{"formula": "rhombohedral LaAgNiZn", "sg": "No. 160", "xc": "r²SCAN+SOC", "volume per atom [Å3/atom]": 20.3}
{"formula": "monoclinic AgHfNbO5", "sg": "No. 15", "xc": "DFT-r2SCAN", "volume per atom [Å3/atom]": 15.7}
{"formula": "Sr2La2Ag2SeS5", "sg": "Cm", "xc": "DD-RSH-CAM+SOC", "calculated band-gap energy [eV]": 2.43}
{"formula": "orthorhombic ordered Ga0.8Al0.2P0.8Sb0.2", "sg": "No. 44", "case": "ε_biax = -3% in the (001) plane, all other strains zero", "xc": "GFN1-xTB (tight binding)", "E(ε) − E(0) [meV per atom]": 21.69, "average in-plane normal stress (+ tensile, − compressive) [GPa]": -5.375}
{"formula": "trigonal AgPd", "sg": "No. 156", "xc": "MACE-MPA-0 (machine-learned potential)", "volume per atom [Å3/atom]": 16.7}
{"formula": "trigonal CaMg2P2", "sg": "No. 164", "xc": "DFT-HSE06", "calculated band-gap energy [eV]": 2.11}
{"formula": "rhombohedral ordered Mg0.5Zn0.5O", "sg": "No. 160", "case": "(0001) plane strained biaxially by -2%", "xc": "PET-MAD-S 1.6 (machine-learned potential)", "E(ε) − E(0) [meV per atom]": 7.655, "average in-plane normal stress (+ tensile, − compressive) [GPa]": -5.386}
{"formula": "Hf2S", "sg": "P63/mmc", "xc": "PET-OMAD-S (machine-learned potential)", "single-crystal elastic constant C44 [GPa]": 89.36, "VRH Poisson's ratio": 0.268, "polycrystalline longitudinal elastic wave velocity vl [km/s]": 4.335, "polycrystalline shear wave velocity [km/s]": 2.439, "elastic-constant Debye temperature TD [K]": 303.5}
{"formula": "orthorhombic Y2ZnAl", "sg": "No. 38", "xc": "PET-OMAD-S (machine-learned potential)", "bulk elastic modulus [GPa]": 56}
{"formula": "tetragonal ordered W0.5Mo0.5Pt", "sg": "No. 123", "xc": "PET-OMAD-S (machine-learned potential)", "elastic-constant Debye temperature TD [K]": 387.9}
{"formula": "tetragonal ordered Ba0.5Ca0.5Se", "sg": "No. 123", "xc": "DFT-r2SCAN", "calculated band-gap energy [eV]": 2.41}
{"formula": "tetragonal Cu8Ga", "sg": "No. 139", "xc": "DFT-r2SCAN", "volume per atom [Å3/atom]": 11.8}
{"formula": "tetragonal TiVN", "sg": "No. 123", "xc": "HISS", "calculated band-gap energy [eV]": 0.00}
{"formula": "monoclinic VTeSe", "sg": "No. 10", "xc": "HSE06+D3(BJ)", "net magnetic moment μ [Bohr magnetons per atom]": 0.42}
{"formula": "trigonal ordered Na0.5Li0.5VS2", "sg": "No. 164", "xc": "PET-OMAD-S (machine-learned potential)", "volume per atom [Å3/atom]": 14.9}
{"formula": "orthorhombic ordered CaS0.2Se0.8", "sg": "No. 71", "xc": "OFR2", "calculated band-gap energy [eV]": 2.23}
{"formula": "Tl3TeBr", "sg": "C2/m", "case": "+3% biaxial strain in the (100) plane", "xc": "DFT-HSE06", "calculated band-gap energy [eV]": 0.90}
{"formula": "CrGe4", "sg": "Im-3m", "xc": "DFT-PBEsol", "single-crystal elastic constant C44 [GPa]": 67.33, "largest atomic spin magnetic moment [Bohr magnetons]": 1.422, "VRH Poisson's ratio": 0.269, "polycrystalline longitudinal elastic wave velocity vl [km/s]": 5.006, "polycrystalline shear wave velocity [km/s]": 2.815, "elastic-constant Debye temperature TD [K]": 357.8}
{"formula": "Pb2SeTe", "sg": "Pmm2", "case": "+2.4% uniaxial strain along [010], other dimensions held", "xc": "HISS", "remark": "without LO-TO splitting", "maximum zone-center phonon frequency (no LO-TO splitting) [1/cm]": 99}
{"formula": "hexagonal SrAuGe", "sg": "No. 187", "xc": "PET-OMat-S (machine-learned potential)", "volume per atom [Å3/atom]": 25.9}
{"formula": "tetragonal SrLaPd2", "sg": "No. 123", "xc": "DFT-r2SCAN", "DOS within ~0.2 eV of EF [states/eV per atom]": 0.485, "direction-averaged Drude plasma frequency [eV]": 4.327, "ab-plane unscreened plasma frequency [eV]": 4.393, "c-axis unscreened plasma energy [eV]": 4.192, "ρ0λ averaged over transport directions [10⁻¹⁶ Ω m²]": 17.35, "ρ0λ within the basal plane [10⁻¹⁶ Ω m²]": 17.45}
{"formula": "monoclinic Cs2Ga2BiAsO", "sg": "No. 8", "xc": "DFT-PBEsol", "formation energy from the elements [eV/atom]": -0.75}
{"formula": "cubic Mn2CoSn", "sg": "No. 216", "case": "uniaxial strain ∥ [111]: -2.4%", "xc": "DFT-r2SCAN", "lowest zone-center optical phonon frequency (negative if imaginary) [1/cm]": 138.8}
{"formula": "tetragonal ordered Sc0.5Al0.5N", "sg": "No. 141", "xc": "DFT-r2SCAN", "volume per atom [Å3/atom]": 10.0}